{"compound": "NH₂/NH-terminated β-Si₃N₄(0001) (6.0 and 6.0 nm⁻², respectively)", "system": "etch step (*N)SiF3 + H2O(g) + H2O(g) → *NH + H2O(g) + SiF3(OH)(g) (H2O breaking the last Si-N back bond, with a second H2O as the proton's relay; once the site has reacted with 2 HF; the site also has a dative bond), 1.50 nm² cell", "method": "HSE06-D3(BJ)//r2SCAN+rVV10", "remark": "not checked against measurements; other bonds change too; the reference surface relaxed to a lower form", "ΔEr from isolated reactants to desorbed products [eV]": -0.15}
{"compound": "gas-phase dissociation YCl3(OMe2) → YCl2(OMe2) + Cl", "method": "B2GP-PLYP-D3(BJ)//ωB97X-D3(BJ)", "remark": "not checked against measurements", "bond cleavage energy at 0 K [eV]": 5.66}
{"compound": "glassy Ga₂O₃", "system": "Ga atom (bonded to 5 O at 1.86 to 2.10 Å), defect-free, quenched sample 4", "method": "HSE06 on r2SCAN geometries", "remark": "such values missed their lab check; a learned potential made the glass", "⁷¹Ga quadrupolar coupling constant C_Q [MHz]": -21.5}
{"compound": "a-InGaZnO (In:Ga:Zn = 2:3:1)", "system": "Ga atom (bonded to 5 O; 2.43 Å from the defect) at an O vacancy holding two H (charge +2; as one H on metal and a hydroxyl; the missing O was bonded to 1 In and 2 Ga; nearest metals Ga at 2.0 Å, In at 2.0 Å, Ga at 2.5 Å, Zn at 3.5 Å and Ga at 3.5 Å)", "method": "LAK on r2SCAN geometries", "remark": "such values missed their lab check; a learned potential made the glass", "⁷¹Ga quadrupolar coupling constant C_Q [MHz]": 17.4}
{"compound": "third transition state in the aqueous cleavage of the Si-O bond of Si(NH2)2(OH)-OSiH3 (a cluster model of silicon oxynitride) by water", "system": "3 further explicit waters, in pure water, associative path; at this point: Si-O forms and H transfer", "method": "B3LYP-D4/C-PCM", "length of the Si–O bond to the leaving group [Å]": 1.676, "modulus of the imaginary frequency ωi [1/cm]": 131, "forming Si–O bond distance [Å]": 2.429, "entering group–reaction centre–leaving group angle [°]": 175}
{"compound": "an O vacancy in amorphous In-Ga-Zn oxide (In:Ga:Zn = 1:1:2)", "system": "mean over sites", "method": "DD-PBE0", "remark": "a learned potential made the glass; not checked against measurements; in r2SCAN it would probably ionise first at most sites; a larger cell would probably lower r2SCAN's barrier at most sites", "smallest single-jump barrier for the vacancy to move, charge 0 [eV]": 1.86}
{"compound": "TiSi₂", "space_group": "Fddd", "system": "vacancy-assisted Ge migration, on Si's site, paired with a vacancy of Si, axes a < b < c", "method": "optB86b-vdW on r2SCAN geometries", "remark": "the same calculation in r2SCAN missed its lab check", "activation energy for diffusion with a frozen-in vacancy concentration [eV]": 0.39}
{"compound": "HfZrO4", "space_group": "Pc", "system": "Si on Hf's site next to a vacancy of O, polar orthorhombic phase, Hf and Zr in alternate (001) planes, charge -2, on the O site with 2 Hf at 2.04 to 2.13 Å and 1 Zr at 2.17 Å, atom: O with 1 Si at 1.74 Å, 1 Hf at 2.08 Å and 1 Zr at 2.37 Å, 1.7 Å from the defect", "method": "DFT-r2SCAN", "O Bader charge q (ground state) [e]": -1.51, "change in O Bader charge relative to the perfect crystal [e]": -0.19}
{"compound": "amorphous InGaZnO4 of low density (5.53 g/cm³)", "system": "Zn atom (bonded to 3 O and 1 H; to 4 O without the defect; 1.88 Å from the defect) at an O vacancy holding two H (charge 0; as two H on metals; the missing O was bonded to 2 In and 2 Zn; nearest metals In at 2.0 Å, Zn at 2.2 Å, In at 2.3 Å, Zn at 2.5 Å and Zn at 3.5 Å)", "method": "DFT-r2SCAN", "remark": "such values missed their lab check; a learned potential made the glass", "⁶⁷Zn quadrupolar coupling constant C_Q [MHz]": 34.2, "EFG asymmetry parameter η": 0.78}
{"compound": "reaction RuCl₂(CO)₃(gas) + 8 Al(CH₃)₃(gas) ⟶ RuAl₆(solid) + 2 AlCl(gas) + 3 CO(gas) + 24 CH₃(gas)", "method": "optB88-vdW//rev-vdW-DF2", "remark": "this method missed its lab check, putting depositions too far uphill", "ΔE_elec of reaction [eV]": 43.65, "Gibbs reaction energy at 200 °C, all gases at 1 bar each [eV]": 28.72, "Gibbs reaction energy at 300 °C, all gases at 1 bar each [eV]": 26.08, "Gibbs reaction energy at 400 °C, all gases at 1 bar each [eV]": 23.47}
{"compound": "BuSH adsorbed on bare NiSi(010), in the setting Pnma, whose b is the shortest axis", "system": "coverage 0.89 per nm², intact", "method": "vdW-DF2", "remark": "the thin slab distorts; the surface is metastable, as it has a lower form; at best metastable, as a reacted form is lower in r2SCAN+rVV10", "shortest adsorbate–surface S–Ni distance [Å]": 2.47}
{"compound": "the gas-phase dissociative electron attachment e⁻ + Ta(NtBu)(NH2)2 → Ta(NH2)2⁻ + NtBu", "method": "r2SCAN-D4//ωB97X-D3(BJ)", "remark": "not checked against measurements", "0 K thermochemical limit for the reaction [eV]": 5.85}
{"compound": "bare (100)-oriented copper surface", "system": "ordered monolayer of the thiol C12H26S (R-SH → RS* + ½ H2, R = dodecyl), 4.51 molecules per nm², 2 per cell", "method": "rev-vdW-DF2", "remark": "without the metal adatoms that real thiolates bind", "tail gauche bond count [per cell]": 0, "average number of bonds formed with the substrate [per molecule]": 4, "average S–Cu bond length (molecule–surface) [Å]": 2.35}
{"compound": "an O vacancy near the interface of amorphous Al2O3 on amorphous InGaZnO4", "system": "3.9 Å into the amorphous InGaZnO4 from interface 2, at a site bonded to 3 Ga + 1 Zn, Fermi level at the VBM of amorphous InGaZnO4, against O2 molecules", "method": "DFT-HSE06", "remark": "one site in one model; not converged with the cell's size; an unsure charge correction; a lower structure may be missing; not checked against measurements", "formation energy of the +2 charge state [eV]": -2.49}
{"compound": "β-Sr₂GeN₂", "system": "r2SCAN structure, axes a < b < c", "method": "LAK + Boltzmann transport with a constant mean free path", "remark": "the same calculation in r2SCAN missed its lab check; its Fermi surface is small, so slight doping could change this greatly; the mean Hall coefficient's sign depends on the scattering that is assumed; so anisotropic that a polycrystal's value can lie far from the mean", "ordinary Hall coefficient R0 at 295 K in a weak field parallel to a (negative for electron-like carriers) [×10⁻¹⁰ m³/C]": 253, "weak-field ordinary Hall coefficient at 295 K with the magnetic field along the b axis [×10⁻¹⁰ m³/C]": -43.7, "ordinary Hall coefficient R0 in the low-field limit (T = 295 K, H ∥ c, negative for electrons) [×10⁻¹⁰ m³/C]": -224, "orientation-averaged normal Hall coefficient at 295 K (low field, negative for n-type conduction) [×10⁻¹⁰ m³/C]": -4.90}
{"compound": "a-InGaZnO (In:Ga:Zn = 2:1:1)", "system": "Zn atom (bonded to 4 O; 3.83 Å from the defect) at interstitial H (charge -1; as H on metal; nearest metals Zn at 1.6 Å, In at 2.0 Å, In at 2.4 Å, Zn at 2.8 Å and Ga at 3.7 Å)", "method": "HSE06 on r2SCAN geometries", "remark": "such values missed their lab check; a learned potential made the glass; usually not the lowest form at this charge; includes a lasting rearrangement of the glass", "⁶⁷Zn quadrupolar coupling constant C_Q [MHz]": -24.5}
{"compound": "LaRu4Sb12", "space_group": "Im-3", "system": "r2SCAN structure", "method": "PBEsol + Boltzmann transport with a constant mean free path", "remark": "the same calculation in r2SCAN missed its lab check", "apparent Hall density at T = 295 K based on the magnitude of the average RH [×10²² cm⁻³]": 0.387, "295 K Hall mobility per nm of MFP [cm² V⁻¹ s⁻¹]": 4.32}
{"compound": "isolated neutral Cl–Os atom pair", "system": "lowest electronic state found, spin-unrestricted", "method": "scalar-relativistic Hartree-Fock", "remark": "unlike r2SCAN's", "number of excess majority-spin electrons at a distance of 1.1 Å": 3, "number of excess majority-spin electrons at a distance of 1.4 Å": 3, "number of excess majority-spin electrons at a distance of 2 Å": 5}
{"compound": "non-crystalline In-Ga oxide of metal composition In:Ga = 2:1", "system": "Ga atom (neighbours O at 1.90, 1.91, 1.97 and 2.02 Å; H at 1.72 Å; nearest metal Ga at 3.11 Å; 1.72 Å from the defect) at an O vacancy holding one H (charge +1; as H on metal; the missing O was bonded to 1 In and 2 Ga; nearest metals Ga at 2.1 Å, Ga at 2.5 Å, In at 3.1 Å, Ga at 3.2 Å and Ga at 3.6 Å)", "method": "HSE06 on r2SCAN geometries", "remark": "such values missed their lab check; a learned potential made the glass", "⁷¹Ga quadrupolar coupling constant C_Q [MHz]": 13.8, "EFG asymmetry parameter η": 0.20}
{"compound": "TiO₂ in the rutile structure with Sc on 2 of the Ti sites and 1 O site left vacant in 8 formula units", "system": "lowest arrangement found, (110) film at +2% biaxial strain, space group Imm2, the ideal rutile cell's axes a ≤ b, single domain at 0 K and fixed strain", "method": "r2SCAN+rVV10 with PBEsol's Born charges and ε∞", "remark": "this method missed its lab check; functionals disagree on whether it's polar; for one orientation of the dopants; undoped rutile TiO2 comes out much too soft", "mean static relative permittivity": 122, "zero-frequency dielectric constant for E ⊥ film plane": 22.7, "εa(0)": 155, "εb(0)": 155, "total (ionic + electronic) dielectric constant in the c direction": 56.2}
{"compound": "dissociation of ZrI₄⁻ into ZrI₃⁻ and I in the gas phase", "method": "ωB97M-V//ωB97X-D3(BJ)", "remark": "not checked against measurements; a ground state's spin is unsure", "D(0 K) [eV]": 3.60}
{"compound": "amorphous In-Ga-Zn oxide (In:Ga:Zn = 4:1:1)", "system": "O atom (bonded to 3 In and 1 Zn; 3.65 Å from the defect) at an O vacancy (charge 0; the missing O was bonded to 1 In, 1 Ga and 2 Zn; nearest metals Ga at 1.6 Å, In at 1.7 Å, Zn at 2.4 Å, Zn at 2.5 Å and Zn at 3.5 Å)", "method": "LAK on r2SCAN geometries", "remark": "such values missed their lab check; a learned potential made the glass", "¹⁷O C_Q [MHz]": 2.41}
{"compound": "Sc-doped layered hexagonal GaN (33.3% of cation sites, layers held flat)", "system": "clamped to the wurtzite phase's (0001) plane at +1% biaxial strain, one quasi-random Ga32Sc16N48 cell", "method": "DFT (LDA)", "remark": "not checked against measurements", "a [Å]": 3.302, "c lattice parameter [Å]": 4.692}
{"compound": "the reaction SiHI* → SiI* + H* on Ni-terminated δ-Ni2Si(100) (axes b < a < c)", "method": "rev-vdW-DF2", "r(Si···H) of the scissile bond in the transition structure [Å]": 2.02, "modulus of the imaginary harmonic frequency of the transition structure on a rigid slab [1/cm]": 444, "Bader charge on the adsorbate in the transition state (net) [e]": 0.00, "zero-point energy contribution to the forward activation barrier [eV]": -0.07}